Simulation summary

Sc-Ni-Sn compound Sc3Ni8Sn in P3m1 by r2SCAN → field gradient Vzz (Sn) -1.73 ×10²¹ V/m², field gradient's asymmetry (Sn) 0.00
mercury selenide (HgSe) in Pm-3n by r2SCAN+rVV10 → field gradient Vzz (Se) 6.71 ×10²¹ V/m², field gradient's asymmetry (Se) 0.00
Sr-In-Ga compound Sr8In2Ga in C2/m by r2SCAN → field gradient Vzz (In) -7.93 ×10²¹ V/m², field gradient's asymmetry (In) 0.71, quadrupole coupling size (In) 148 MHz, highest NQR line (In) 23.6 MHz, field gradient Vzz (Ga) 2.79 ×10²¹ V/m², field gradient's asymmetry (Ga) 0.04
C7H8O in P2_1 by r2SCAN+rVV10 → field gradient Vzz (O) -16.3 ×10²¹ V/m², field gradient's asymmetry (O) 0.92, quadrupole coupling size (O) 10.1 MHz, highest NQR line (O) 2.71 MHz